[PBEsol on HSE06 geometries] SiO2/GaN (polar faces), Ga dangling bond (backed by three N) with added O (charge -1; 0.2 Å into the GaN from the interface at the Ga face (0001) of GaN; nearest its centre are Ga at 1.0 Å, O at 1.0 Å and N at 2.1 Å) in a stack (remark: atoms' shifts narrowly missed their lab check; one small model of the interface): initial-state Ga 2p binding energy shift due to the defect, for a single atom 3.6 Å from the defect centre = -0.44 eV, initial-state O 1s binding energy shift due to the defect, for a single atom 3.8 Å from the defect centre = -0.43 eV, initial-state N 1s binding energy shift due to the defect, for a single atom 3.9 Å from the defect centre = -0.38 eV, initial-state Ga 2p binding energy shift due to the defect, for a single atom 4.0 Å from the defect centre = -0.30 eV, initial-state Ga 2p BE shift due to the defect for the atom with the lower of 2 distinct values 4.1 Å from its center = -0.27 eV, defect-induced Ga 2p XPS binding energy shift in the initial-state approximation for the one atom of the higher-valued of 2 types located 4.1 Å from the center of the defect = -0.13 eV
[HSE06] zinc-blende GaAs (#216), substitutional Cu impurity at the Ga site complexed with a Ga-on-As antisite defect, ground-state structure at each charge state q: thermodynamic transition level ε(-1/-2) relative to the valence band maximum at a hydrostatic volumetric strain of -1.5% = 0.643 eV, thermodynamic transition level ε(-1/-2) relative to the valence band maximum at a hydrostatic volumetric strain of +1.5% = 0.612 eV, defect level (-1/-2) above Ev with -2% biaxial strain in the (001) plane, in the energetically preferred orientation = 0.634 eV, defect level (-1/-2) above Ev with +2% biaxial strain in the (001) plane, in the energetically preferred orientation = 0.507 eV, defect level E(-1/-2) − Ev in the most stable orientation, uniaxially stressed along [110] to -1% strain = 0.576 eV, defect level E(-1/-2) − Ev in the most stable orientation, uniaxially stressed along [110] to +1% strain = 0.614 eV
[B3LYP-D4/C-PCM] the first intermediate in the aqueous cleavage of the Ge-O bond of Ge(OH)3-OGe(OH)3 (a cluster model of GeO2) by HF2⁻, 1 further explicit water, etchant at 1 mol/L, associative path; at this point: adduct: d(Ge–O) for the bond to the leaving group = 1.911 Å, Ge–F bond distance (new bond) = 1.865 Å, entering group–reaction centre–leaving group bond angle = 179 °
[r2SCAN with HSE06 band edges] monoclinic GaAl7N8 (#8), substitutional Au impurity at the Al site, alloy with ordered site occupancy, 2a crystallographic site with 4 adjacent nitrogen atoms, 1.90 Å away on average (remark: a charge may not be stable): maximum stable charge state = 2 e
[r²SCAN] Ir (Fm-3m), cleavage through a sheet of interstitial F in the (111) plane, 3.91 F per nm² or 1 per 4 primitive cells of the plane, neutral cell, cut between atomic planes 2.22 Å apart, with F on the relaxed surface after cleaving (remark: r2SCAN probably overstates the clean faces' magnetism): Bader charge on F = -0.58 e, shortest F-Ir interatomic distance = 1.945 Å, signed perpendicular distance Δz of F above the outermost atom of the host = 1.95 Å
[PBEsol ΔSCF on r2SCAN+rVV10 geometries] clean (010)-oriented NiSi surface (Pnma convention, b shorter than a and c), Pt atom (in C2H6Pt; bonded to 2 C, and to 2 Si and 2 Ni of the surface) of reacted Pt(MeCp)Me3 (split into C2H6Pt (on Ni and Si), C6H7 (on Ni and Si) and CH3 (on Si)), adsorbed at a surface density of 0.89 × 10¹⁴ per cm² (remark: not checked against measurements; the thin slab distorts; the surface is metastable, as it has a lower form; other products may be lower; less sure for a transition metal in a compound): core-level Pt 4f7/2 binding-energy shift (relative to Pt bonded to 8 C in gaseous Pt(MeCp)Me3, after adding the adsorbate-free surface's work function) = -2.00 eV
[LAK on r2SCAN geometries] zinc-blende SiC (3C, F-43m) with 3.12% V substitution on the Si sublattice (1.5×10²¹ dopants/cm³), without spin-orbit coupling, r2SCAN cell size and shape kept as before doping, periodically spaced neutral dopants, local point group -42m (remark: not checked against measurements; another form is close in energy, and other methods may prefer it): mean energy of the minority-spin V d level in the conduction band above the valence band edge = 3.52 eV, lowest energy of the minority-spin V d-like level lying in the conduction band, measured from the valence-band maximum = 2.75 eV, E_top(V d, minority spin, in CB) − E_VBM = 4.45 eV, occupation of the minority-spin V d state in the CB = 0.0 %, V projection of the minority-spin V d-like band in the CB = 60 %
[r2SCAN ΔSCF on r2SCAN+rVV10 geometries] clean (111) surface of rhodium, Br atom (bonded to Si) of intact adsorbed SiBr4, adsorbed at a surface density of 1.01 × 10¹⁴ per cm² (remark: its lab check passed, but had no case like this; at best metastable, as a reacted form is lower; a charge-transfer final state, so the main line may lie higher): Br 3d5/2 core-level binding energy relative to EF (calibrated against one experimental peak) = 70.30 eV
[r2SCAN ΔSCF on r2SCAN+rVV10 geometries] bare AlN(10-10), W atom (in C10H24N3W; bonded to 3 N, and to 3 N and Al of the surface) of reacted W(NtBu)2(NMe2)2 (split into C10H24N3W (on Al and N) and C2H6N (on Al)), coverage 0.59 per nm² (remark: its lab check passed, but had no case like this; its calibration, in a metal, may not carry over; other products may be lower; less sure, as electrons probably drifted into a level that the hole pulls down; less sure for a transition metal in a compound): W 4f7/2 binding energy (referenced to the vacuum level of the adsorbate-free surface, calibrated to one measured line) = 38.98 eV
[r2SCAN on r2SCAN+rVV10 geometries] hydroxylated monoclinic ZrO2(-111), with 4.5 bridging OH per nm², Cl atom (bonded to Zr of the surface; accepting an H bond from O) of intact adsorbed Si(nPr)Cl3, coverage 0.75 per nm² (remark: partly dissociated, with a bond stretched by over 18%; at best metastable, as a reacted form is lower; a bond of the surface opens): ground-state QTAIM charge of Cl = -0.74 e, Bader charge on Cl in the core-hole state, including the charge of the hole = -0.02 e, extra electrons in the adsorbate's Bader volumes with the core hole relative to the ground state (overestimate of charge transfer) = 0.20
[RPBE] diffusion of the Si vacancy along the coincidence interface of tetragonal MoSi2(110) with bcc Ta(110), 3:7 coincidence cell, rotation angle 24.7°, Ta strained by 1.4% and -3.1% (remark: the same calculation in r2SCAN missed its lab check; an idealized interface): migration barrier in the easiest direction minus the bulk's, plus the segregation energy = 0.10 eV
[binary-encounter-Bethe (BEB) theory on Hartree-Fock orbitals with an ωB97M-V threshold] gaseous RhFCl, name: chlorofluororhodium (remark: not checked against measurements): electron-impact ionisation rate coefficient for Maxwellian electrons at kT = 2 eV = 1.2e-16 m³/s, electron-impact ionisation rate coefficient for Maxwellian electrons at kT = 3 eV = 1.2e-15 m³/s, electron-impact ionisation rate coefficient for Maxwellian electrons at kT = 5 eV = 9e-15 m³/s